First-principles data

| Formula | Space group | Case | Method | Remark | Result |
|---|---|---|---|---|---|
| electron-induced heterolytic cleavage TaCl5(AsH3) → TaCl4(AsH3)⁺ + Cl⁻ in the gas phase | - | - | B2GP-PLYP-D3(BJ)//ωB97X-D3(BJ) | not checked against measurements | thermochemical threshold energy at 0 K 6.97 eV |
| first intermediate in the aqueous cleavage of the Si-N bond of SiH(NH2)2-NHSiH3 (a cluster model of hydrogen-rich nitride or polysilazane) by HF | - | 3 further explicit waters, etchant at 1 mol/L, associative path; at this point: adduct | ωB97M-V/SMD//B3LYP-D4 | - | Si-N Wiberg bond order (bond to the leaving group) 0.77; intrinsic atomic orbital charge on the central Si 1.56 e; intrinsic atomic orbital charge on the leaving N -1.19 e; Si-F Wiberg bond order (new bond) 0.46 |
| diamond cubic Si | Fd-3m | Re on Si's site, net spin 1 μB at charge 0 and 0 μB at charge -1 | HSE | such values missed their lab check | emission width at 0 K (electron capture at charge 0) 0.11 eV; emission width at 0 K (hole capture at charge -1) 0.11 eV |
| the gas-phase ion-pair formation e⁻ + LaBr2 → LaBr⁺ + Br⁻ + e⁻ | - | - | PBE0-D3(BJ)//ωB97X-D3(BJ) | not checked against measurements | thermochemical threshold energy at 0 K 6.97 eV |
| GaN | P63mc | inversion domain boundary of the type IDB* on (10-10), under 2% tensile biaxial strain in the plane, repeated every 30 Å | HSE06 on r2SCAN geometries | not checked against measurements; a shift away from the gap comes only from the repetition | calculated band gap narrowing -0.025 eV; valence band edge relative to the perfect crystal's -0.006 eV; conduction band edge relative to the perfect crystal's 0.019 eV |
| bare tungsten(110) | - | reaction [C5H7O2]* + Mo(MeCp)(CO)2(NO) → [C5H7O2]Mo(MeCp)(CO)(NO)* + CO (Mo(MeCp)(CO)2(NO) = dicarbonyl(methylcyclopentadienyl)(nitrosyl)molybdenum) at a full inhibitor layer of acetylacetone (enol) (bound by Hacac → C5H7O2* + ½ H2; 2.7 per nm²), supercell area of 1.48 nm² | optB88-vdW//r2SCAN+rVV10 | not checked against measurements | reaction energy (from the separated reactants to the adsorbed products) 1.06 eV |
| magnesium-doped wurtzite ZnO (75% of cation sites) | - | 0 GPa, Mg36Zn12O48 quasirandom supercell, single configuration | r2SCAN+rVV10 | this method missed its lab check | optical permittivity perpendicular to c 3.08; optical permittivity along c 3.16 |
| monoclinic hafnium dioxide | P21/c | P incorporated on the O sublattice, threefold-coordinated O site, charge state +5, P relaxed off-site into an interstitial–vacancy-like configuration, free-carrier scattering neglected, defect concentration 1×10²⁰ cm⁻³, T = 300 K, RTA | PBEsol (partly with r2SCAN force constants) + T-matrix and Boltzmann transport | the same calculation in r2SCAN missed its lab check on dopants that give free carriers; the defect's scattering is probably a little low; the host's anharmonic force constants fit less well than usual | phonon frequency (below which 50% of the heat is carried) 1.9 THz; phonon mean free path (below which 50% of the heat is carried) 35 nm |
| O(2×1)/Mo(110) with threefold-hollow adsorption at θ_O = 0.5 | - | surface Mo atom (bonded to O and 10 Mo, and to Br of the adsorbate; 1.0 Å below the adsorbate-free surface's top heavy atom; one of 3 alike) beside intact adsorbed HfBr4, adsorbed at an areal density of 0.89/nm² | r2SCAN+rVV10 | partly dissociated, with a bond stretched by over 18% | bond length Mo-O 2.21 Å; shortest bond length Mo-Mo 2.58 Å; longest bond length Mo-Mo 3.28 Å; bond length Mo-Br (to the adsorbate) 2.73 Å |
| non-crystalline In-Ga oxide of metal composition In:Ga = 1:2 | - | O atom (neighbours Ga at 1.83 Å (which has 4 O), Ga at 1.87 Å (3 O), Ga at 1.92 Å (4 O); 3.03 Å from the defect) at an O vacancy (charge +1; the missing O was bonded to 2 In and 2 Ga; nearest metals Ga at 1.8 Å, In at 2.1 Å, In at 2.2 Å, Ga at 2.5 Å and Ga at 3.8 Å) | HSE06 on r2SCAN geometries | a learned potential made the glass; this form is never the stable one in HSE06 | net s spin on the atom (in its PAW sphere) 0.005 electrons; net p spin on the atom (in its PAW sphere) 0.070 electrons |
| amorphous SiO2 with 4.1 OH per nm² | - | MoF6 adsorbed on a full inhibitor layer of (dimethylamino)trimethylsilane (bound by SiMe3(NMe2) + H* → SiC3H9* + C2H7N; 2.8 per nm²), less one molecule per cell,, 1.45 nm² cell | r2SCAN+rVV10 | not checked against measurements; one patch of a glass that a learned potential made; the slab has a lower form | molecular adsorption energy (negative if bound) -0.41 eV |
| wurtzite ZnO | P63mc | vacancy of Zn, charge +1, spin 3/2, about C3v symmetry, nucleus: Zn with 4 O at 1.96 to 1.98 Å, 3.58 Å from the atom with the most spin, mean of 3 alike | HSE | the isotropic part lacks core polarization | isotropic ⁶⁷Zn hyperfine coupling a -0.63 MHz; axial ⁶⁷Zn hyperfine coupling b (A∥ = a + 2b) 0.05 MHz |